Crystal & Space group & System & Method & Remark & Result \\
\hline
Pd2PtSn2 & Cmc21, #36 & - & DFT-PBEsol & - & electronic density of states near the Fermi level (within about 0.2 eV) 0.364 states/eV per atom; G_Hill 38.53 GPa; modulus of elasticity (Hill average) 105.8 GPa; νH 0.373; polycrystalline longitudinal elastic wave velocity vl 3.933 km/s; speed of sound (shear waves, polycrystal) 1.770 km/s \\
TiNi6Ge6 & P6/mmm, #191 & (10-11)-oriented surface, 3.8 Å thick film & DFT-r2SCAN & - & electronic density of states near the Fermi level (within about 0.2 eV) 0.791 states/eV per atom; spin polarization near EF -5.15 %; maximum local spin moment 0.107 μ_B \\
Pd2Al & Pnma, #62 & (001)-oriented surface, 3.9 Å thick film & DFT-r2SCAN & doubtful & electronic density of states near the Fermi level (within about 0.2 eV) 0.432 states/eV per atom \\
Zr5Se4 & I4/m & - & DFT-HSE06 & - & electronic density of states near the Fermi level (within about 0.2 eV) 0.531 states/eV per atom \\
Sc2ZrPd & P4/mmm & (110) surface, 7.0 Å film & DFT-PBEsol & - & electronic density of states near the Fermi level (within about 0.2 eV) 1.194 states/eV per atom \\
RhPd4Zn5 & P4/mmm, #123 & (101)-oriented surface, 11.9 Å thick film & HISS & - & electronic density of states near the Fermi level (within about 0.2 eV) 0.235 states/eV per atom \\
Mn3Ga2Al2 & C2/m, #12 & (100)-oriented surface, 4.0 Å thick film & DFT (LDA) & - & electronic density of states near the Fermi level (within about 0.2 eV) 0.993 states/eV per atom; spin polarization near EF -49.23 %; maximum local spin moment 3.680 μ_B \\
Pt2Te & P63/mmc, #194 & (10-10)-oriented surface, 13.5 Å thick film & DFT-PBEsol & doubtful & electronic density of states near the Fermi level (within about 0.2 eV) 0.618 states/eV per atom \\
Ta2NbAsP2 & Amm2 & - & vdW-DF2 & - & electronic density of states near the Fermi level (within about 0.2 eV) 0.178 states/eV per atom \\
rutile VO2 & P42/mnm & (100) surface, 11.3 Å film & DFT-PBEsol & - & electronic density of states near the Fermi level (within about 0.2 eV) 0.485 states/eV per atom; spin polarization near EF 78.57 %; maximum local spin moment 0.913 μ_B \\
BaAu2GaAl & P4/nmm, #129 & (100)-oriented surface, 4.6 Å thick film & r²SCAN+SOC & - & electronic density of states near the Fermi level (within about 0.2 eV) 0.583 states/eV per atom \\
ZrV2Ga4 & I4/mmm, #139 & (101)-oriented surface, 4.0 Å thick film & DFT-HSE06 & - & electronic density of states near the Fermi level (within about 0.2 eV) 0.732 states/eV per atom \\
Zr5Ru & C2/m, #12 & (100)-oriented surface, 10.2 Å thick film & optB88-vdW & - & electronic density of states near the Fermi level (within about 0.2 eV) 1.351 states/eV per atom \\
YCu2Ga2 & P4/nmm, #129 & (100)-oriented surface, 8.1 Å thick film & DFT (LDA) & doubtful & electronic density of states near the Fermi level (within about 0.2 eV) 0.485 states/eV per atom \\
Ti2Au & I4/mmm, #139 & - & vdW-DF-cx & - & electronic density of states near the Fermi level (within about 0.2 eV) 0.512 states/eV per atom; mean Fermi velocity ⟨vF⟩ 3.760 10⁵ m/s \\
AlB3P2As2 & P3m1, #156 & - & OFR2 & - & electronic density of states near the Fermi level (within about 0.2 eV) 0.131 states/eV per atom \\